DFT (LDA) predicts that K$_{4}$NaCl$_{5}$(100) (#12) (12.8 Å thick) has an ionisation energy of 4.59 eV.

optB88-vdW gives Ag replacing In ($\mathrm{Ag_{In}}$) in PtInGa (#216) (sublattice concentration 1/8) an electronic DOS in a window of about ±0.4 eV centered on the Fermi energy of 0.398 states/eV per atom.

DFT-PBE gives ScIn3Al2N6 (Cm) an enthalpy of formation of -0.74 eV/atom.

revTPSS predicts that the neutral Ba self-interstitial ($\mathrm{Ba_{i}}$) in cubic BaZrO$_{3}$ (simulation box of 40 atoms) (remark: doubtful) has a total spin magnetic moment of the cell of 0.222 Bohr magnetons and a largest atomic spin magnetic moment of 0.058 Bohr magnetons.

DFT (LDA) predicts that TiSSe (#160) has an average band velocity magnitude at E$_{F}$ of 2.114 10⁵ m/s.

WC gives HfTa$_{2}$C$_{3}$(10$\bar{1}$0) (#164) (5.5 Å thick) (remark: doubtful: it includes the strain energy of another functional's geometry) a surface energy of 4.19 J/m².

MACE-MPA-0+D3(BJ) (machine-learned potential) gives ScNbN2Br2 (Pmm2) an enthalpy of formation of -1.46 eV/atom.

optB88-vdW gives the (11-20) surface of ScHfSi (P63/mmc) (4.7 Å film) (remark: doubtful: it includes the strain energy of another functional's geometry) a surface energy of 1.43 J/m².

rSCAN gives Sr4Bi3 (I-43d) (remark: doubtful) an electronic DOS in a window of about ±0.4 eV centered on the Fermi energy of 0.522 states/eV per atom.

DFT-r2SCAN predicts that monoclinic Ge4SSeTe2 (Pm) (remark: doubtful: it includes the strain energy of another functional's geometry) has an enthalpy of formation of -0.08 eV/atom.

DFT-PBEsol gives Ti2N2O (Cmc21) an electron effective mass of 0.91 m_e.

HSE06@PBE gives AlGa$_{2}$PAs$_{2}$(100) (#44) (8.0 Å thick) an ionisation energy of 5.62 eV.